DFT results

Task: estimate the r2SCAN result for Li18Be8O17 (space group C2).
Answer: total magnetic moment per atom 0.00 μ_B/atom